DFT results

HfZr2SiO8 in Amm2, #38 by GGA-PBEsol (remark: doubtful) => reciprocal of the direction-averaged inverse hole effective mass 2.316 m₀
AgBiCl4 in C2/m by PBE+D3(BJ) => average of the 6 shortest interatomic distances from the Ag site 2.792 Å
Co7Cu in C2/m, #12 by GGA-PBEsol => DOS within ~0.2 eV of E_F 1.081 states/eV per atom, spin polarization ratio near the Fermi energy -71.76 %, highest spin magnetic moment among all atomic sites 1.668 Bohr magnetons
Bi3SbSTe5 in P1, #1 by GLLB-SC => reciprocal of the direction-averaged inverse hole effective mass 0.157 m₀
cubic perovskite RbMnF3 by GGA-PBEsol => formation energy -2.60 eV/atom
tetragonal Ruddlesden-Popper Sr3Hf2O7 by r2SCAN+SOC => electron band mass 0.52 m₀
K2TaNbO6 in P4mm, #99 by GW (G₀W₀@PBE) => calculated direct gap E_g,dir 3.005 eV
WS3 in P6/mmm, at 1 GPa by GGA-PBEsol => volume change -1.263 %
Nb4SeTe7 in Pm by optB88-vdW (remark: doubtful) => DOS within ~0.4 eV of E_F 0.746 states/eV per atom
LaSiGeTaO8 in I-4m2, #119, -0.75% biaxial strain in the (100) plane by AM05 (remark: doubtful) => electron band mass 2.07 m₀
CsVW2O9 in Cccm by PBE+U => lattice parameter a 7.387 Å, unit cell dimension b 12.93 Å, cell length c 7.671 Å
Bi2ScFeO6 in R3 by GGA-PBE => density 7.520 g/cc, average nearest-neighbour interatomic distance 2.071 Å, lattice parameter a 5.712 Å, cell length c 14.41 Å, average of the 6 shortest interatomic distances from the Sc site 2.140 Å